DFT results

r2SCAN meta-GGA gives Cu4TeSeS2 (I-4) an average QTAIM charge of Cu of 0.50 e, an average QTAIM charge of Te of -0.05 e, an average QTAIM charge of Se of -0.53 e and an average QTAIM charge of S of -0.72 e. r2SCAN meta-GGA gives orthorhombic V<sub>2</sub>RuB<sub>2</sub> (Cmmm, No. 65) an average QTAIM charge of V of 1.26 e, an average QTAIM charge of Ru of -0.74 e and an average QTAIM charge of B of -0.89 e. r²SCAN+U gives Li2FeIn(P2O7)2 (P1) an average QTAIM charge of Li of 0.92 e, an average QTAIM charge of Fe of 2.08 e, an average QTAIM charge of In of 2.13 e, an average QTAIM charge of P of 3.89 e and an average QTAIM charge of O of -1.54 e. r²SCAN+rVV10 predicts that tetragonal Rb<sub>2</sub>SnBr<sub>6</sub> (rubidium hexabromostannate(IV)) (I4/m, No. 87) has an average QTAIM charge of Rb of 0.87 e, an average QTAIM charge of Sn of 1.80 e and an average QTAIM charge of Br of -0.59 e. r2SCAN meta-GGA predicts that orthorhombic ErScS<sub>3</sub> (Pnma, No. 62) has an average QTAIM charge of Er of 2.00 e, an average QTAIM charge of Sc of 1.87 e and an average QTAIM charge of S of -1.29 e. r2SCAN meta-GGA predicts that monoclinic NbW<sub>6</sub>Mo<sub>3</sub> (P2<sub>1</sub>/m, No. 11) has an average QTAIM charge of Nb of 0.78 e, an average QTAIM charge of W of -0.17 e and an average QTAIM charge of Mo of 0.08 e. r2SCAN meta-GGA gives tetragonal Ta<sub>2</sub>Pd (P4/nmm, No. 129) an average QTAIM charge of Ta of 0.41 e and an average QTAIM charge of Pd of -0.83 e. r2SCAN meta-GGA predicts that BaVO2(SeO3)F (Pbca) has an average QTAIM charge of Ba of 1.72 e, an average QTAIM charge of V of 2.31 e, an average QTAIM charge of Se of 2.10 e, an average QTAIM charge of O of -1.07 e and an average QTAIM charge of F of -0.79 e.